DFT results

Crystal, System, Theory, Remark, Internal electric field along the film normal (positive along the polarization) [MV/cm]
a shorted capacitor of polar (Pca21) Hf0.5Zr0.5O2 (001) between Mo(110) electrodes, "8 cation planes thick, ordered alloy, bcc Mo strained to fit the film, abrupt single-domain model, polarization counted from cubic fluorite, with Sc in place of all the outermost cations and 1/2 O removed for each outermost cation at its top interface, polarized toward the top interface", TASK on r2SCAN+rVV10 geometries, not checked against measurements; the film became distorted at an interface, -4.4
metal-ferroelectric-metal stack of (001)-oriented P4mm BaTiO3 and Pt(001) electrodes at zero bias, "17 cation planes thick, ending in TiO2, fcc Pt strained to fit the film, abrupt single-domain model, with Al in place of all the outermost cations at its top interface, polarized toward the top interface, reached by spontaneous reversal from the opposite polarity", TASK on r2SCAN+rVV10 geometries, "not checked against measurements; carriers spilled into the film in r2SCAN+rVV10, so barriers and fields reflect a pinned band edge, not the interface", -1.9
a shorted capacitor of polar (Pca21) Hf0.5Zr0.5O2 (111) between Ru(0001) electrodes, "6 cation planes thick, ordered alloy, hcp Ru strained to fit the film, single domain, polarization counted from cubic fluorite, with Ga in place of all the outermost cations and 1/2 O removed for each outermost cation at its top interface, polarized away from the top interface", PBEsol on r2SCAN+rVV10 geometries, not checked against measurements, -1.2
tetragonal P4mm KNbO3(001) slab between two Co-terminated CoAl(001) contacts held at the same potential, "16 cation planes thick, ending in NbO2 below and KO above, CsCl-type CoAl strained to fit the film, abrupt single-domain model, polarized toward the top interface, reached by spontaneous reversal from the opposite polarity", LDA on r2SCAN+rVV10 geometries, "not checked against measurements; sensitive to the k-mesh; carriers spilled into the film in r2SCAN+rVV10, so barriers and fields reflect a pinned band edge, not the interface", -1.5
a shorted capacitor of wurtzite Al0.67Sc0.33N (0001) between Mo(110) electrodes, "8 cation planes thick, ordered alloy with zigzag chains of the rarer cation, at -1% biaxial strain, bcc Mo strained to fit the film, abrupt single-domain model", r2SCAN+rVV10, not checked against measurements; the electrode is strained by up to 5.3%, -0.6
"RuO2/o-Hf0.5Zr0.5O2/RuO2 stack in short circuit ((001)-oriented Pca2_1 film, O-terminated (100) electrodes)", "8 cation planes thick, ordered alloy, rutile RuO2 strained to fit the film, abrupt single-domain model, polarization counted from cubic fluorite, with 1 O removed for each outermost cation at its top interface, polarized toward the top interface", LDA on r2SCAN+rVV10 geometries, not checked against measurements; an electrode reconstructed, -5.7
metal-ferroelectric-metal stack of (001)-oriented P4mm BaTiO3 and Cr(001) electrodes at zero bias, "TiO2-terminated film of 17 cation planes, bcc Cr electrodes coherently strained to the film, sharp interfaces, monodomain", self-consistent HSE06 on r2SCAN+rVV10 geometries, "not checked against measurements; sensitive to spin; carriers spilled into the film in r2SCAN+rVV10, so barriers and fields reflect a pinned band edge, not the interface; a hybrid is unreliable in the metal", -2.4
a shorted capacitor of polar (Pca21) ZrO2 (001) between Ta-ended TaC(111) electrodes, "8 cation planes thick, rock-salt TaC strained to fit the film, abrupt single-domain model, polarization counted from cubic fluorite", TASK on r2SCAN+rVV10 geometries, not checked against measurements, 4.7
a shorted capacitor of wurtzite Al0.67Sc0.33N (0001) between Pt(111) electrodes, "8 cation planes thick, ordered alloy with zigzag chains of the rarer cation, fcc Pt strained to fit the film, abrupt single-domain model, with Mo in place of the metal of the electrode's first plane at its top interface, polarized away from the top interface", TASK on r2SCAN+rVV10 geometries, not checked against measurements; an electrode reconstructed, 9.5
a shorted capacitor of tetragonal (P4mm) BaTiO3 (001) between Fe(001) electrodes, "16 cation planes thick, ending in TiO2 below and BaO above, bcc Fe strained to fit the film, abrupt single-domain model, polarized away from the top interface", LDA on r2SCAN+rVV10 geometries, "not checked against measurements; carriers spilled into the film in r2SCAN+rVV10, so barriers and fields reflect a pinned band edge, not the interface", 0.0
shorted capacitor of polar (Pca21) Hf0.5Zr0.5O2 (001) on Ti-ended TiN(111) and under RuAl(110), "8 cation planes thick, ordered alloy, rock-salt TiN and CsCl-type RuAl strained to fit the film, abrupt single-domain model, polarization counted from cubic fluorite, polarized toward the top interface", r2SCAN+rVV10, not checked against measurements, 4.7
"short-circuited metal/ferroelectric/metal stack of wurtzite Al0.67Sc0.33N (0001) on Mo(110), topped by W(110)", "8 cation planes thick, ordered alloy with zigzag chains of the rarer cation, bcc Mo and bcc W strained to fit the film, abrupt single-domain model, polarized away from the top interface", LDA on r2SCAN+rVV10 geometries, not checked against measurements, 2.3
zero-bias MIM junction of FE Hf0.5Zr0.5O2(001) (Pca2_1) with W(110) on both sides, "8 cation planes thick, ordered alloy, bcc W strained to fit the film, abrupt single-domain model, polarization counted from cubic fluorite, with 1/6 O removed for each outermost cation at its top interface, polarized toward the top interface", TASK on r2SCAN+rVV10 geometries, not checked against measurements, 2.1
a shorted capacitor of polar (Pca21) ZrO2 (001) on Ti-ended TiN(111) and under Mo(110), "8 cation planes thick, rock-salt TiN and bcc Mo strained to fit the film, abrupt single-domain model, polarization counted from cubic fluorite, polarized away from the top interface", RPBE on r2SCAN+rVV10 geometries, "not checked against measurements; a band edge is near the Fermi level in r2SCAN+rVV10, so carriers may spill into the film", -5.5
a shorted capacitor of polar (Pca21) Hf0.5Zr0.5O2 (001) between N-ended TiN(111) electrodes, "8 cation planes thick, ordered alloy, rock-salt TiN strained to fit the film, abrupt single-domain model, polarization counted from cubic fluorite, with 1/2 O removed for each outermost cation at its top interface, polarized away from the top interface", r2SCAN+rVV10, not checked against measurements, 10.8
polar o-phase (Pca21) Hf0.5Zr0.5O2 (001) layer between two grounded Ta (001) contacts, "8 cation layers thick, ordered alloy, bcc Ta strained to match the film, abrupt interfaces, single domain, polarization referenced to cubic fluorite", PBEsol on r2SCAN+rVV10 geometries, not checked against measurements, -1.5